{"compound": "BeZn3S4", "space_group": "No. 215", "method": "PBEsol+D3", "calculated largest spacing between adjacent energy levels near the Fermi level [eV]": 2.672, "calculated gap between the highest occupied and lowest unoccupied levels [eV]": 2.672}
{"compound": "cadmium sulfide", "space_group": "No. 8", "system": "Se_{S} center (site 4 of 6), substituted fraction x = 1/24", "method": "vdW-DF3-opt1", "calculated largest spacing between adjacent energy levels near the Fermi level [eV]": 0.887, "calculated gap between the highest occupied and lowest unoccupied levels [eV]": 0.887, "experiment": "undoped CdS (wurtzite, P63mc): band gap 2.42 eV (at Γ)"}
{"compound": "CsCuZnSe2", "space_group": "No. 67", "system": "S_{Se} center, 25% S substitution", "method": "DFT-HSE06", "calculated largest spacing between adjacent energy levels near the Fermi level [eV]": 3.126, "calculated gap between the highest occupied and lowest unoccupied levels [eV]": 3.126}
{"compound": "HfTi5N4O6", "space_group": "No. 8", "system": "Zr_{Ti} center (site 2 of 5), substituted fraction x = 1/15", "method": "optPBE-vdW", "calculated largest spacing between adjacent energy levels near the Fermi level [eV]": 1.775, "calculated gap between the highest occupied and lowest unoccupied levels [eV]": 1.775}
{"compound": "K2VCl3F", "space_group": "No. 71", "system": "S_{Cl} center (next to 1 V), substituted fraction x = 1/15", "method": "DFT-HSE06", "remark": "not the ground state", "calculated largest spacing between adjacent energy levels near the Fermi level [eV]": 2.038, "calculated gap between the highest occupied and lowest unoccupied levels [eV]": 2.038, "net μ_spin per cell [μ_B]": 14, "maximum atom-resolved spin moment [μ_B]": 2.395}
{"compound": "TeSe2", "space_group": "No. 5", "method": "HSE06+D3(BJ)", "calculated largest spacing between adjacent energy levels near the Fermi level [eV]": 1.226, "calculated gap between the highest occupied and lowest unoccupied levels [eV]": 1.226}
{"compound": "CuPbF6", "space_group": "P-1", "system": "neutral Pb-on-Cu antisite, 32-atom cell", "method": "DFT-HSE06", "remark": "doubtful", "calculated largest spacing between adjacent energy levels near the Fermi level [eV]": 2.305}
{"compound": "Rb2Pt3S4", "space_group": "No. 69", "method": "DFT-r2SCAN", "calculated largest spacing between adjacent energy levels near the Fermi level [eV]": 1.625, "calculated gap between the highest occupied and lowest unoccupied levels [eV]": 1.625}
{"compound": "Cu3PS4", "space_group": "Pmn21", "method": "DFT-HSE06", "calculated largest spacing between adjacent energy levels near the Fermi level [eV]": 2.471, "calculated gap between the highest occupied and lowest unoccupied levels [eV]": 2.471}
{"compound": "FeAs2O", "space_group": "No. 26", "system": "O_{i}^{0} center, supercell size: 32 atoms", "method": "DFT-HSE06", "calculated largest spacing between adjacent energy levels near the Fermi level [eV]": 1.397, "calculated gap between the highest occupied and lowest unoccupied levels [eV]": 1.397, "net μ_spin per cell [μ_B]": 0.000, "maximum atom-resolved spin moment [μ_B]": 3.578}
{"compound": "Hf2Zr2S3Se5", "space_group": "No. 1", "system": "P_{Se} center (site 4 of 5), substituted fraction x = 1/10", "method": "HSE06+D3(BJ)", "calculated largest spacing between adjacent energy levels near the Fermi level [eV]": 0.422, "calculated gap between the highest occupied and lowest unoccupied levels [eV]": 0.000}
{"compound": "BeP2", "space_group": "C2/c", "system": "Cl substituting for P (site 1 of 5), 1 in 48", "method": "DFT-HSE06", "remark": "doubtful: a hybrid seldom loses a moment, so this one has probably kept a false state from its start", "calculated largest spacing between adjacent energy levels near the Fermi level [eV]": 0.874, "calculated gap between the highest occupied and lowest unoccupied levels [eV]": 0.874, "net μ_spin per cell [μ_B]": 0.000, "maximum atom-resolved spin moment [μ_B]": 0.000}
{"compound": "Pb3SSeTe", "space_group": "No. 156", "system": "V_{Te}^{0} center (site 2 of 2), supercell size: 36 atoms", "method": "N12-SX", "calculated largest spacing between adjacent energy levels near the Fermi level [eV]": 0.814, "calculated gap between the highest occupied and lowest unoccupied levels [eV]": 0.814}
{"compound": "Ga6AlPAs6", "space_group": "R3m", "system": "neutral Ga vacancy (site 6 of 6), 42-atom cell", "method": "DFT-PBEsol", "calculated largest spacing between adjacent energy levels near the Fermi level [eV]": 0.260, "calculated gap between the highest occupied and lowest unoccupied levels [eV]": 0.000}
{"compound": "MgHg2Zn5S8", "space_group": "P3m1", "method": "TPSSh", "calculated largest spacing between adjacent energy levels near the Fermi level [eV]": 1.505, "calculated gap between the highest occupied and lowest unoccupied levels [eV]": 1.505}
{"compound": "Ca2MoO5", "space_group": "No. 5", "method": "DFT-PBEsol", "calculated largest spacing between adjacent energy levels near the Fermi level [eV]": 2.970, "calculated gap between the highest occupied and lowest unoccupied levels [eV]": 2.970}